DFT results

Q: What does hybrid DFT (HSE06) give for C on N's site next to O on N's site in BN (F-43m) (charge +1, spin 1/2, about C1 symmetry, nucleus: B with 3 N at 1.53 to 1.54 Å and 1 C at 1.72 Å, 1.72 Å from the atom with the most spin) (remark: in a test radical the isotropic part was over 25% off the all-electron value)?
A: The principal ¹¹B hyperfine value (smallest in size) is 5.28 MHz, the principal ¹¹B hyperfine value (middle in size) is 5.42 MHz, the principal ¹¹B hyperfine value (largest in size) is 53.0 MHz and the core-polarization part of the isotropic ¹¹B hyperfine coupling is -16.3 MHz.